Computed values

Task: estimate the PBEsol ΔSCF on r2SCAN+rVV10 geometries result for a Cl atom (in Cl3Hf; bonded to Hf; Cl-Hf 2.43 Å; one of 2 alike) of the adsorbed product of the step O-H* + HfCl4 → O-HfCl3* + HCl on GaAs(110) fully covered with Ga-OH and As-H groups (one OH per top Ga, one H per top As) (coverage 0.74 per nm²) (remark: its lab check passed, but had no case like this; the surface is metastable, as it has a lower form; the product may have lower forms).
Answer: BE(Cl 2p3/2) relative to E_vac of the surface prior to adsorption (single-line experimental calibration) 203.27 eV

Task: estimate the transition-state theory on r2SCAN+rVV10 (no better than guessing on published processes) result for the initial uptake of bis(cyclopentadienyl)dimethylhafnium after the inhibitor (dimethylamino)trimethylsilane (100 Pa; a layer with a one-molecule gap in each cell wherever it stays) on bare Cu(111) versus amorphous HfO2 with 6.7 OH per nm² (precursor at 10 Pa) (remark: this method missed its lab check on sticking probabilities; first steps on ideal surfaces, not a film's selectivity; one patch of a glass that a learned potential made; the limits are for a further step that takes 1 s or no time; this approach missed its lab check on selectivity; uptake on Cu(111) may be too high; uptake on HfO2 is rough).
Answer: lower bound on log10(r_uptake on Cu(111) / r_uptake on HfO2) at 150 °C 1.6, lower bound on log10(r_uptake on Cu(111) / r_uptake on HfO2) at 250 °C 0.2, orders of magnitude by which uptake on Cu(111) is faster than on HfO2 at 150 °C, upper limit 6.3 and orders of magnitude by which uptake on Cu(111) is faster than on HfO2 at 250 °C, upper limit 5.3

Task: estimate the HSE06//r2SCAN+rVV10 result for the reaction HF(g) → F(surface) + 1/2 H2(g) on initially bare Si0.5Ge0.5(100), with buckled dimers (p(2×2)), after adsorbing 13.1 F per nm² (1.23 nm² cell) (remark: r2SCAN+rVV10 missed its lab check on metals; a rebuilt layer, which a real surface needn't reach; one random arrangement of the alloy).
Answer: avg. reaction energy, zero to current coverage -1.36 eV

Q: What does PBEsol ΔSCF on r2SCAN+rVV10 geometries give for a surface O atom (bonded to Si, and to Mo of the adsorbate; 0.3 Å below the adsorbate-free surface's top heavy atom) beside the adsorbed product of the step O-SiMe3* + MoO2Cl2 → O-MoO2Cl* + SiMe3Cl (earlier: SiMe3(NMe2) binds at O-H and loses NMe2 as HNMe2) on α-cristobalite SiO2(101) surface with 4.9 single silanol groups per nm² (coverage 0.61 per nm²) (remark: its lab check passed, but had no case like this; the product may have lower forms)?
A: The BE(O 1s) relative to E_vac of the surface prior to adsorption (single-line experimental calibration) is 537.82 eV and the XPS chemical shift of O 1s from the substrate component is -0.12 eV.

Q: What does DFT (LDA) give for a parallel bilayer of PtSe2 sliding from AbC AbC to AbC BcA stacking (sites lettered from the bottom, anions in capitals) (remark: not checked against measurements)?
A: The lattice constant (fixed at the monolayer value) is 3.679 angstrom.

Q: What does r2SCAN-D4/SMD//B3LYP-D4 give for the aqueous reaction SiHF(SiH3)2 + H2O → SiHF(OH)(SiH3) + SiH4 (undissociated molecules at 1 mol/L in pure water, no explicit solvent) (remark: checked against only a few measurements)?
A: The free energy of reaction ΔGr (T = 25 °C) is -105.7 kJ/mol.

Q: What does harmonic transition-state theory on RPBE//rev-vdW-DF2 give for the bond scission of adsorbed CH3CH2CH2CH2 that gives CH3CH2CHCH2* and H* on ruthenium (0001)?
A: The decadic logarithm of the forward rate coefficient in s⁻¹ at 200 °C is 11.5, the decadic logarithm of the forward rate coefficient in s⁻¹ at 300 °C is 11.8, the decadic logarithm of the forward rate coefficient in s⁻¹ at 400 °C is 12.0 and the log10 of the reverse rate constant in s⁻¹ at 300 °C, per site at unit coverages is 8.1.

Q: What does LAK on r2SCAN geometries give for a Zn atom (bonded to 5 O; 3.11 Å from the defect) at an O vacancy (charge 0; the missing O was bonded to 1 In and 2 Zn; nearest metals In at 1.2 Å, Zn at 2.3 Å, Zn at 2.4 Å, In at 3.0 Å and Zn at 3.1 Å) in amorphous In-Ga-Zn oxide (In:Ga:Zn = 2:1:3) (remark: such values missed their lab check; a learned potential made the glass; includes a lasting rearrangement of the glass)?
A: The ⁶⁷Zn quadrupolar coupling constant C_Q is -15.1 MHz.

Task: estimate the B2GP-PLYP-D3(BJ)//ωB97X-D3(BJ) result for gaseous Rh(MeCp)(cod) (name: (1,5-cyclooctadiene)(methylcyclopentadienyl)rhodium) (remark: not checked against measurements).
Answer: VIE 6.94 eV and adiabatic ionisation energy 6.62 eV

Q: What does PBE0-D3(BJ) give for the gas-phase reaction SnMe3(NEtMe) → SnMe3(NHMe) + C2H4?
A: The transition-state imaginary wavenumber (magnitude) is 1124 1/cm, the TS C-H bond distance (cleaving bond) is 1.674 angstrom, the TS N-C bond distance (cleaving bond) is 1.545 angstrom and the r‡(N···H), forming is 1.161 angstrom.

Q: What does r2SCAN+rVV10 give for Ta_ML/Mo(110) (pseudomorphic) (remark: the added element's arrangement is assumed)?
A: The first moment of the d-projected DOS of top-layer Ta, relative to the Fermi level is 1.08 eV.

Task: estimate the DFT-HSE06 result for substitutional P on the Mo site in freestanding 2H-MoTe2 monolayer (remark: such values missed their lab check).
Answer: donor level (+/0) above Ev 0.19 eV, donor level (+/0) below Ec 1.38 eV, defect level ε(+1/0) with respect to the vacuum level -5.02 eV, acceptor level (0/-) above Ev 0.91 eV, acceptor level (0/-) below Ec 0.66 eV and defect level ε(0/-1) with respect to the vacuum level -4.31 eV